DFT results

Crystal; Space group; Case; Method; Remark; Result
vanadium molybdenum nitride VMo2N3; P-6m2, #187; -; DFT-LDA; -; density of electronic states g(E) within roughly 0.4 eV on either side of the Fermi level 0.488 states/eV per atom
TiNi15Al4; P4/mmm; +0.75% biaxial strain in the (110) plane; DFT (PBEsol); doubtful; density of electronic states g(E) within roughly 0.4 eV on either side of the Fermi level 0.800 states/eV per atom
TaNbS2Se2; P3m1, #156; -; PBE+D3(BJ); doubtful; density of electronic states g(E) within roughly 0.4 eV on either side of the Fermi level 0.671 states/eV per atom
BaVO2S; Pmm2, #25; spin polarization neglected; PBE+U; doubtful; density of electronic states g(E) within roughly 0.4 eV on either side of the Fermi level 0.558 states/eV per atom
Ta-Nb-Co compound Ta2NbCo9; P-3m1, #164; +2% isotropic strain within the (10-10) plane; DFT (PBE); -; "density of electronic states g(E) within roughly 0.4 eV on either side of the Fermi level 1.145 states/eV per atom; average in-plane normal stress (+ tensile, − compressive) 8.817 GPa"
W3ReS6Se2; P3m1; -; DFT-LDA; -; density of electronic states g(E) within roughly 0.4 eV on either side of the Fermi level 0.221 states/eV per atom
niobium tungsten molybdenum sulfide NbWMo2S8; Cm, #8; at 6 GPa; DFT (r2SCAN); doubtful; density of electronic states g(E) within roughly 0.4 eV on either side of the Fermi level 0.223 states/eV per atom
niobium titanium molybdenum nitride NbTi2Mo3N6; P3m1, #156; -; DFT (r2SCAN); -; density of electronic states g(E) within roughly 0.4 eV on either side of the Fermi level 0.499 states/eV per atom